Simulation summary

ZnAlCrS4 (Imma, No. 74) / r²SCAN with spin–orbit coupling / magnetocrystalline anisotropy constant: 0.039 MJ/m³ / magnetic anisotropy energy (MAE): 0.030 meV per magnetic atom
Ba4IrAg2 (C2/m), 193Ir Mössbauer spectrum / r2SCAN / Ir isomer shift δ (vs. Ir metal): 3.17 mm/s